Computed values

- NdTaO4 [C2/c]: r2SCAN electrons per atom (filled shells, Nd 5d) 1.1, band centre from the valence band top (filled shells, Nd 5d) -2.74 eV, electrons per atom (filled shells, Ta 5d) 2.4, band centre from the valence band top (filled shells, Ta 5d) -3.29 eV, electrons per atom (filled shells, O 2p) 4.9, band centre from the valence band top (filled shells, O 2p) -2.02 eV
- triclinic VFrS3 [P-1, triclinic]: r²SCAN+rVV10 electrons per atom (filled shells, V 3d) 3.7, band centre from the valence band top (filled shells, V 3d) -2.79 eV, electrons per atom (filled shells, S 3p) 4.6, band centre from the valence band top (filled shells, S 3p) -3.11 eV
- triclinic C11H9ClN4OS2 [P-1, triclinic]: r²SCAN+rVV10 electrons per atom (filled shells, C 2p) 2.7, band centre from the valence band top (filled shells, C 2p) -5.25 eV, electrons per atom (filled shells, H 1s) 0.7, band centre from the valence band top (filled shells, H 1s) -6.35 eV, electrons per atom (filled shells, O 2p) 4.6, band centre from the valence band top (filled shells, O 2p) -3.78 eV
- orthorhombic SnSeS [Pmn21, orthorhombic]: r²SCAN+rVV10 electrons per atom (filled shells, Sn 5s) 1.2, band centre from the valence band top (filled shells, Sn 5s) -7.62 eV, electrons per atom (filled shells, Sn 5p) 2.0, electrons per atom (filled shells, Se 4p) 4.4, band centre from the valence band top (filled shells, Se 4p) -2.03 eV, electrons per atom (filled shells, S 3p) 4.6
- orthorhombic perovskite GaLaO3: r2SCAN electrons per atom (filled shells, Ga 4p) 0.7, band centre from the valence band top (filled shells, Ga 4p) -3.42 eV, electrons per atom (filled shells, O 2p) 4.9, band centre from the valence band top (filled shells, O 2p) -1.75 eV
- rhombohedral AcLa3Rb4Te8 [R-3m, rhombohedral]: r²SCAN+rVV10 electrons per atom (filled shells, Ac 5f) 0.4, band centre from the valence band top (filled shells, Ac 5f) -1.91 eV, electrons per atom (filled shells, Te 5s) 1.7, band centre from the valence band top (filled shells, Te 5s) -9.48 eV, electrons per atom (filled shells, Te 5p) 4.8, band centre from the valence band top (filled shells, Te 5p) -1.13 eV
- CuNb2O6 [C2/m]: r²SCAN+U electrons per atom (filled shells, Cu 3d) 9.1, band centre from the valence band top (filled shells, Cu 3d) -3.00 eV, electrons per atom (filled shells, Nb 4d) 2.5, band centre from the valence band top (filled shells, Nb 4d) -3.42 eV, electrons per atom (filled shells, O 2p) 4.9, band centre from the valence band top (filled shells, O 2p) -2.23 eV
- orthorhombic La5Si2Sb2 [Cmce, orthorhombic]: r²SCAN+rVV10 electrons per atom (filled shells, La 5d) 2.1, band centre from the Fermi level (filled shells, La 5d) -2.00 eV, electrons per atom (filled shells, La 4f) 0.1, band centre from the Fermi level (filled shells, La 4f) -1.59 eV, electrons per atom (filled shells, Si 3p) 2.9, band centre from the Fermi level (filled shells, Si 3p) -2.02 eV
- NpRu2Si2 [I4/mmm]: r2SCAN electrons per atom (filled shells, Np 6d) 2.4, band centre from the Fermi level (filled shells, Np 6d) -3.10 eV, electrons per atom (filled shells, Np 5f) 4.0, band centre from the Fermi level (filled shells, Np 5f) -0.90 eV, electrons per atom (filled shells, Ru 4d) 7.5, band centre from the Fermi level (filled shells, Ru 4d) -2.62 eV
- BiZnF5 [C2/c]: r2SCAN electrons per atom (filled shells, F 2p) 5.7, band centre from the valence band top (filled shells, F 2p) -3.04 eV
- BaZn2InSn [P4/nmm]: r2SCAN electrons per atom (filled shells, Ba 5p) 6.0, band centre from the Fermi level (filled shells, Ba 5p) -13.69 eV, electrons per atom (filled shells, Zn 3d) 10, band centre from the Fermi level (filled shells, Zn 3d) -7.46 eV, electrons per atom (filled shells, In 5s) 1.4, band centre from the Fermi level (filled shells, In 5s) -5.28 eV
- Na2ZnTiO4 [I-4]: r2SCAN electrons per atom (filled shells, Zn 3d) 10, band centre from the valence band top (filled shells, Zn 3d) -3.95 eV, electrons per atom (filled shells, Ti 3d) 2.1, band centre from the valence band top (filled shells, Ti 3d) -2.16 eV, electrons per atom (filled shells, O 2p) 5.1, band centre from the valence band top (filled shells, O 2p) -1.63 eV
- KTlCr2O8 [P-3]: r2SCAN electrons per atom (filled shells, K 3p) 6.0, band centre from the valence band top (filled shells, K 3p) -10.80 eV, electrons per atom (filled shells, Tl 6s) 0.7, band centre from the valence band top (filled shells, Tl 6s) -5.58 eV, electrons per atom (filled shells, Tl 6p) 0.6, band centre from the valence band top (filled shells, Tl 6p) -3.53 eV
- orthorhombic AlBiBa2S5 [Cmc21, orthorhombic]: r²SCAN+rVV10 electrons per atom (filled shells, S 3p) 5.0, band centre from the valence band top (filled shells, S 3p) -1.79 eV
- C28H26Cu2N6S4 [P-1]: r²SCAN+rVV10 electrons per atom (filled shells, C 2p) 2.6, band centre from the valence band top (filled shells, C 2p) -6.19 eV, electrons per atom (filled shells, S 3p) 4.4, band centre from the valence band top (filled shells, S 3p) -3.57 eV
- triclinic C18H15Cl2N3O2 [P-1, triclinic]: r²SCAN+rVV10 electrons per atom (filled shells, N 2p) 3.1, band centre from the valence band top (filled shells, N 2p) -5.44 eV, electrons per atom (filled shells, Cl 3p) 5.1, band centre from the valence band top (filled shells, Cl 3p) -3.49 eV
- tetragonal Co2RbAs2 [I4/mmm, tetragonal]: r2SCAN electrons per atom (filled shells, Rb 4p) 6.0, band centre from the Fermi level (filled shells, Rb 4p) -12.60 eV, electrons per atom (filled shells, Co 3d) 8.0, band centre from the Fermi level (filled shells, Co 3d) -2.22 eV, electrons per atom (filled shells, As 4s) 1.7, band centre from the Fermi level (filled shells, As 4s) -11.79 eV
- tetragonal AlCd2AgTe4 [I-42m, tetragonal]: r²SCAN+rVV10 electrons per atom (filled shells, Ag 4d) 9.9, band centre from the valence band top (filled shells, Ag 4d) -3.50 eV, electrons per atom (filled shells, Cd 4d) 10, band centre from the valence band top (filled shells, Cd 4d) -8.46 eV, electrons per atom (filled shells, Al 3p) 1.8, electrons per atom (filled shells, Te 5s) 1.8
- rhombohedral FrBiSe2O8 [R-3, rhombohedral]: r2SCAN electrons per atom (filled shells, O 2p) 4.9, band centre from the valence band top (filled shells, O 2p) -2.39 eV
- LiSr2CeSe4 [P2/m]: r²SCAN+rVV10 electrons per atom (filled shells, Ce 5d) 1.8, electrons per atom (filled shells, Ce 4f) 1.2, band centre from the valence band top (filled shells, Ce 4f) -0.24 eV, electrons per atom (filled shells, Se 4p) 5.1, band centre from the valence band top (filled shells, Se 4p) -2.59 eV
- hexagonal Nb3FeS6 [P6322, hexagonal]: r2SCAN electrons per atom (filled shells, Fe 3d) 6.4, band centre from the Fermi level (filled shells, Fe 3d) -3.18 eV, electrons per atom (filled shells, Nb 4d) 4.1, electrons per atom (filled shells, S 3p) 4.5, band centre from the Fermi level (filled shells, S 3p) -3.87 eV
- monoclinic C13H11N [Pc, monoclinic]: r²SCAN+rVV10 electrons per atom (filled shells, C 2p) 2.9, band centre from the valence band top (filled shells, C 2p) -4.88 eV, electrons per atom (filled shells, H 1s) 0.7, band centre from the valence band top (filled shells, H 1s) -5.91 eV, electrons per atom (filled shells, N 2p) 3.6, band centre from the valence band top (filled shells, N 2p) -3.53 eV
- tetragonal SnAl4Cu15 [P4/mmm, tetragonal]: r2SCAN electrons per atom (filled shells, Sn 5p) 3.3, band centre from the Fermi level (filled shells, Sn 5p) -4.25 eV
- ErRhB4 [Pbam]: r2SCAN electrons per atom (filled shells, Er 5d) 2.0, band centre from the Fermi level (filled shells, Er 5d) -4.60 eV, electrons per atom (filled shells, Rh 4d) 7.9, band centre from the Fermi level (filled shells, Rh 4d) -3.98 eV, electrons per atom (filled shells, B 2p) 2.5, band centre from the Fermi level (filled shells, B 2p) -4.94 eV